According to r2SCAN on r2SCAN+rVV10 geometries, a surface N atom (bonded to 2 Si, and to In of the adsorbate; 1.4 Å below the adsorbate-free surface's top heavy atom) beside the adsorbed product of the step N-H* + InMe3 → N-InMe2* + CH4 on (0001) face of beta-Si3N4 bearing 6.0 NH2 and 6.0 NH species per square nanometre (coverage 0.67 per nm²) (remark: the product may have lower forms) has a ground-state Bader charge of N of -2.14 e and a Bader charge on core-ionised N, counting the hole's positive charge of -1.63 e.